{"compound": "RuNi3Si8", "space_group": "P4/mmm", "method": "DFT-PBE", "density of electronic states g(E) within roughly 0.4 eV on either side of the Fermi level [states/eV per atom]": 0.252}
{"compound": "Sn2Si4C5Ge", "space_group": "Pm", "system": "+1% uniaxial strain along [100]", "method": "DFT-PBE", "density of electronic states g(E) within roughly 0.4 eV on either side of the Fermi level [states/eV per atom]": 0.090, "elastic strain energy [meV atom⁻¹]": 1.095, "axial stress under uniaxial loading (tensile positive) [GPa]": 2.574}
{"compound": "hexagonal Bi₃Ca₅", "space_group": "P6₃/mcm", "system": "in the Ba₅Bi₃ lattice", "method": "DFT-PBEsol", "remark": "doubtful", "density of electronic states g(E) within roughly 0.4 eV on either side of the Fermi level [states/eV per atom]": 0.500}
{"compound": "W3MoTe8", "space_group": "Pm", "method": "DFT-PBE", "density of electronic states g(E) within roughly 0.4 eV on either side of the Fermi level [states/eV per atom]": 0.303}
{"compound": "rhombohedral Co₉Ta₂W", "space_group": "R3m", "method": "r²SCAN+rVV10", "density of electronic states g(E) within roughly 0.4 eV on either side of the Fermi level [states/eV per atom]": 0.821}
{"compound": "NbMo2WS8", "space_group": "P-6m2", "method": "rVV10", "remark": "doubtful", "density of electronic states g(E) within roughly 0.4 eV on either side of the Fermi level [states/eV per atom]": 0.190}
{"compound": "InLiO", "space_group": "P4/mmm", "method": "DFT-PBE", "density of electronic states g(E) within roughly 0.4 eV on either side of the Fermi level [states/eV per atom]": 0.158}
{"compound": "trigonal B₂GaSb₃", "space_group": "P3m1", "method": "DFT-r2SCAN", "density of electronic states g(E) within roughly 0.4 eV on either side of the Fermi level [states/eV per atom]": 0.124}
{"compound": "hexagonal C₄Mo₃W", "space_group": "P6₃/mmc", "system": "(0001)-plane biaxial strain: +2.4%", "method": "SCAN", "density of electronic states g(E) within roughly 0.4 eV on either side of the Fermi level [states/eV per atom]": 0.371}
{"compound": "cubic BTi₂", "space_group": "Fd-3m", "method": "DFT (LDA)", "density of electronic states g(E) within roughly 0.4 eV on either side of the Fermi level [states/eV per atom]": 0.861}
{"compound": "trigonal Ge₂Te₅V₂", "space_group": "P3m1", "method": "vdW-DF-C09", "remark": "doubtful", "density of electronic states g(E) within roughly 0.4 eV on either side of the Fermi level [states/eV per atom]": 0.668, "spin polarisation in the vicinity of the Fermi level [%]": 82.62}
{"compound": "cubic As₄Si₃", "space_group": "Fd-3m", "method": "DFT-PBE", "remark": "doubtful", "density of electronic states g(E) within roughly 0.4 eV on either side of the Fermi level [states/eV per atom]": 0.404}
{"compound": "monoclinic HfNbO₈Ti₂", "space_group": "Pm", "system": "[100], [010] shear strain component = +1.2%", "method": "DFT-PBE", "remark": "doubtful", "density of electronic states g(E) within roughly 0.4 eV on either side of the Fermi level [states/eV per atom]": 0.333, "spin polarisation in the vicinity of the Fermi level [%]": 38.25}
{"compound": "monoclinic GeHfSi₃Zr", "space_group": "Cm", "method": "DFT-PBEsol", "density of electronic states g(E) within roughly 0.4 eV on either side of the Fermi level [states/eV per atom]": 0.297}
{"compound": "orthorhombic CuInO₄Si", "space_group": "I2₁2₁2₁", "system": "P = 3 GPa", "method": "AM05", "density of electronic states g(E) within roughly 0.4 eV on either side of the Fermi level [states/eV per atom]": 0.391}
{"compound": "ZrTaSi2", "space_group": "Pmm2", "system": "at 2.5 GPa", "method": "DFT-r2SCAN", "density of electronic states g(E) within roughly 0.4 eV on either side of the Fermi level [states/eV per atom]": 0.433}
{"compound": "trigonal S₄TaW", "space_group": "P-3m1", "method": "DFT-PBE", "remark": "doubtful", "density of electronic states g(E) within roughly 0.4 eV on either side of the Fermi level [states/eV per atom]": 0.317}
{"compound": "TaWMo2Se8", "space_group": "P3m1", "system": "-2% biaxial strain in the (0001) plane", "method": "PBE+D3(BJ)", "density of electronic states g(E) within roughly 0.4 eV on either side of the Fermi level [states/eV per atom]": 0.224, "elastic strain energy [meV atom⁻¹]": 11.84, "direction-averaged in-plane stress σip (positive for tension) [GPa]": -4.718}
{"compound": "rhombohedral Ag₃Co₃Sn₂", "space_group": "R3m", "system": "spin-unpolarized", "method": "TPSS", "density of electronic states g(E) within roughly 0.4 eV on either side of the Fermi level [states/eV per atom]": 0.999}
{"compound": "PdSe", "space_group": "P42/m", "system": "-3.6% uniaxial strain along [110]", "method": "RPBE", "density of electronic states g(E) within roughly 0.4 eV on either side of the Fermi level [states/eV per atom]": 0.219}
{"compound": "W4Se3Te5", "space_group": "Pm", "system": "+0.5% biaxial strain in the (001) plane", "method": "r²SCAN+D3(BJ)", "density of electronic states g(E) within roughly 0.4 eV on either side of the Fermi level [states/eV per atom]": 0.219, "elastic strain energy [meV atom⁻¹]": 0.739, "direction-averaged in-plane stress σip (positive for tension) [GPa]": 0.973}
{"compound": "TiMo3Ge8", "space_group": "Pm", "system": "-1% uniaxial strain along [100]", "method": "DFT-PBE", "density of electronic states g(E) within roughly 0.4 eV on either side of the Fermi level [states/eV per atom]": 0.364}
{"compound": "Mn3PO7", "space_group": "R3m", "method": "DFT (LDA)", "density of electronic states g(E) within roughly 0.4 eV on either side of the Fermi level [states/eV per atom]": 0.325, "spin polarisation in the vicinity of the Fermi level [%]": 95.05, "highest spin moment of any atom [Bohr magnetons]": 3.846}
{"compound": "trigonal SSeV", "space_group": "P3m1", "system": "(0001)-plane biaxial strain: +1%", "method": "PBE+D3(BJ)", "density of electronic states g(E) within roughly 0.4 eV on either side of the Fermi level [states/eV per atom]": 0.488, "spin polarisation in the vicinity of the Fermi level [%]": -17.19, "highest spin moment of any atom [Bohr magnetons]": 0.805, "elastic strain energy [meV atom⁻¹]": 1.883, "direction-averaged in-plane stress σip (positive for tension) [GPa]": 1.851}
{"compound": "monoclinic CNNbTi", "space_group": "Cm", "system": "(001)-plane biaxial strain: +0.75%", "method": "DFT-PBEsol", "density of electronic states g(E) within roughly 0.4 eV on either side of the Fermi level [states/eV per atom]": 0.346, "elastic strain energy [meV atom⁻¹]": 1.956, "direction-averaged in-plane stress σip (positive for tension) [GPa]": 4.297}
{"compound": "ZnAl2P2I2", "space_group": "R3m", "system": "at 3 GPa", "method": "r²SCAN+rVV10", "density of electronic states g(E) within roughly 0.4 eV on either side of the Fermi level [states/eV per atom]": 0.344}
{"compound": "monoclinic NbO₄V", "space_group": "P2₁", "system": "moments aligned ferromagnetically", "method": "DFT-PBE", "density of electronic states g(E) within roughly 0.4 eV on either side of the Fermi level [states/eV per atom]": 0.420, "spin polarisation in the vicinity of the Fermi level [%]": 82.65, "highest spin moment of any atom [Bohr magnetons]": 1.689}
{"compound": "monoclinic N₂NbTi", "space_group": "P2/m", "system": "(001)-plane biaxial strain: -0.8%", "method": "DFT (LDA)", "density of electronic states g(E) within roughly 0.4 eV on either side of the Fermi level [states/eV per atom]": 0.408, "elastic strain energy [meV atom⁻¹]": 2.182, "direction-averaged in-plane stress σip (positive for tension) [GPa]": -4.463}
{"compound": "trigonal Cr₅Te₈", "space_group": "P-3m1", "system": "P = 1 GPa", "method": "DFT-PBE", "density of electronic states g(E) within roughly 0.4 eV on either side of the Fermi level [states/eV per atom]": 0.457, "spin polarisation in the vicinity of the Fermi level [%]": 60.35, "highest spin moment of any atom [Bohr magnetons]": 2.978}
{"compound": "tetragonal O₂SnZn", "space_group": "P4mm", "method": "DFT-r2SCAN", "density of electronic states g(E) within roughly 0.4 eV on either side of the Fermi level [states/eV per atom]": 0.117}
{"compound": "Ta3Nb4N7", "space_group": "I4/mmm", "system": "-2% biaxial strain in the (001) plane", "method": "DFT-PBE", "density of electronic states g(E) within roughly 0.4 eV on either side of the Fermi level [states/eV per atom]": 0.446, "elastic strain energy [meV atom⁻¹]": 19.27, "direction-averaged in-plane stress σip (positive for tension) [GPa]": -15.18}
{"compound": "hexagonal MoN₆Nb₅", "space_group": "P-6m2", "system": "(0001)-plane biaxial strain: -0.8%", "method": "DFT-PBEsol", "density of electronic states g(E) within roughly 0.4 eV on either side of the Fermi level [states/eV per atom]": 0.198, "elastic strain energy [meV atom⁻¹]": 3.429, "direction-averaged in-plane stress σip (positive for tension) [GPa]": -6.111}